When InAgS2 [R-3m, No. 166] is calculated with PET-OMat-S (machine-learned potential), the E_f is -0.36 eV/atom.
When CeK2I5Br [Cm, No. 8] is calculated with r²SCAN, the average distance from K to its 12 nearest neighbors is 4.115 angstrom.
We ran PET-MAD-S 1.6 (machine-learned potential) on SnCu2ZrHfSiP2 [P-4m2, No. 115] (superlattice with a 2 + 2 repeat) and found that its cell volume per atom is 16.2 Å³/atom.
When Rb2SrCaAs2 [P-4m2] is calculated with LDA (remark: doubtful: it includes the strain energy of another functional's geometry), the E_f is -0.83 eV/atom.
When GaInPt2Si2 [P21/m, No. 11] (superlattice with a 2 + 2 repeat) is calculated with SevenNet-l3i5 (machine-learned potential), the cell volume per atom is 18.2 Å³/atom.
We ran r²SCAN on GaAlCu2O4 [P2/m, No. 10] (superlattice with a 1 + 1 repeat) (remark: doubtful) and found that its direction-averaged hole mass mh (harmonic mean) is 1.144 m₀.
We ran GGA-PBEsol on Rb2AlGaS4 [C2] (1 + 1 superlattice) and found that its cell volume per atom is 31.1 Å³/atom.
We ran r²SCAN on Al4FeCo [P4/mmm, No. 123] and found that its calculated band-gap energy is 0.00 eV.